DFT results

formula, symmetry, system, theory, remark, result
H2TeO3, P1, -, PBEsol+D3, -, hole mass (harmonic mean over directions) 2.337 m_e
hafnium oxide, C2/m, +0.8% biaxial strain in the (100) plane, GLLB-SC, doubtful, hole mass (harmonic mean over directions) 5.609 m_e
In3GaAlP5, Imm2, -, r²SCAN, -, hole mass (harmonic mean over directions) 0.232 m_e
GaB4N5, R3m, -1% biaxial strain in the (10-10) plane, r2SCAN+rVV10, -, hole mass (harmonic mean over directions) 0.897 m_e
Hg2Zn3S4Se, Imm2, +3% shear strain between [100] and [010], GGA-PBE, -, hole mass (harmonic mean over directions) 0.154 m_e; energy relative to the unstrained cell 0.934 meV/atom; shear stress 0.423 GPa
In2GaP3, Imm2, -, PBE+SOC, -, hole mass (harmonic mean over directions) 0.175 m_e
SnBi2Sb2Te7, P-3m1, -, r²SCAN, doubtful: the gap is so narrow that the bands may be inverted, hole mass (harmonic mean over directions) 0.027 m_e
CsInCl4, R-3m, -, GGA-PBEsol, -, hole mass (harmonic mean over directions) 4.586 m_e
Ga2Al2P3As, Pm, +1.2% biaxial strain in the (100) plane, LDA, -, hole mass (harmonic mean over directions) 0.269 m_e
HgZn5S6, P3m1, -, GGA-PBEsol, -, hole mass (harmonic mean over directions) 0.500 m_e
In2Al3BN6, Cm, on the lattice of Ga2Al3BN6, LDA, doubtful, hole mass (harmonic mean over directions) 1.207 m_e
InBN2, R3m, -, r2SCAN+SOC, -, hole mass (harmonic mean over directions) 0.361 m_e
ordered In0.5Al1.5O3, R3, -, r²SCAN, -, hole mass (harmonic mean over directions) 2.117 m_e; shear modulus (Hill average) 123.9 GPa; Young's modulus (Hill average) 314.1 GPa; elastic constant C11 432.8 GPa; elastic constant C12 168.8 GPa
CuBiSbCl, P3m1, -, LDA, doubtful, hole mass (harmonic mean over directions) 0.192 m_e
K3NaS2O8, P-3m1, -, GLLB-SC, doubtful, hole mass (harmonic mean over directions) 6.860 m_e
Ba2TiSnO6, Pmm2, +1.6% uniaxial strain along [001], GGA-PBEsol, doubtful, hole mass (harmonic mean over directions) 1.133 m_e
ordered WS1.25Se0.75, Pm, "+1% biaxial strain in the (001) plane, other dimensions held", r²SCAN, -, hole mass (harmonic mean over directions) 0.642 m_e
TaIrO4, P21/c, -, vdW-DF-cx, doubtful: the gap is so narrow that the bands may be inverted, hole mass (harmonic mean over directions) 1.056 m_e
wolframite nickel tungstate, -, "+1.5% uniaxial strain along [001], other dimensions held", PBEsol+U, doubtful, hole mass (harmonic mean over directions) 1.292 m_e
TiSiO4, Cmmm, -, GGA-PBE, -, hole mass (harmonic mean over directions) 1.905 m_e; shear modulus (Hill average) 144.5 GPa; Young's modulus (Hill average) 359.9 GPa
ordered In0.5Ga0.5Se, P-6m2, on the lattice of InGaS2, LDA, -, hole mass (harmonic mean over directions) 0.272 m_e
ScGe2SbS5, P3m1, -, vdW-DF, -, hole mass (harmonic mean over directions) 1.350 m_e
LaY2LuO6, Pm, +6.75% shear strain between [001] and [010], GGA-PBEsol, -, hole mass (harmonic mean over directions) 1.089 m_e; energy relative to the unstrained cell 10.11 meV/atom; shear stress 3.486 GPa
CdMgSn2O6, R3, "+2.4% biaxial strain in the (11-20) plane, other dimensions held", GGA-PBE, -, "hole mass (harmonic mean over directions) 2.485 m_e; energy relative to the unstrained cell 12.19 meV/atom; mean in-plane stress, positive in tension 6.121 GPa"
K2SbNbO6, Pmm2, -, GGA-PBEsol, doubtful, hole mass (harmonic mean over directions) 1.198 m_e
trirutile-type magnesium tantalate, -, at 4 GPa, GLLB-SC, -, hole mass (harmonic mean over directions) 3.058 m_e
Sc2InN3, P-3m1, -, LDA, -, hole mass (harmonic mean over directions) 0.402 m_e
ZrSi3O8, P2/m, -, GGA-PBE, -, hole mass (harmonic mean over directions) 1.786 m_e
ordered Hf0.4Ti0.6O2, C2/m, -, LAK, -, hole mass (harmonic mean over directions) 0.756 m_e
K2WO4, C2/m, at 12 GPa, GGA-PBEsol, doubtful, hole mass (harmonic mean over directions) 3.617 m_e
ordered Sn0.2Si0.8C, P3m1, +1.5% biaxial strain in the (0001) plane, GFN1-xTB (tight binding), -, "hole mass (harmonic mean over directions) 1.273 m_e; energy relative to the unstrained cell 7.798 meV/atom; mean in-plane stress, positive in tension 6.970 GPa"
CuMnO2, P-1, -, TPSS, doubtful, hole mass (harmonic mean over directions) 3.248 m_e